At the PBEsol level, Hf2Zn3Ga [Pmm2] (remark: without LO-TO splitting) shows a maximum zone-center phonon frequency (no LO-TO splitting) of 260 1/cm. According to HSE06, RaBaSe2 [R-3m] has a calculated Eg of 2.9 eV.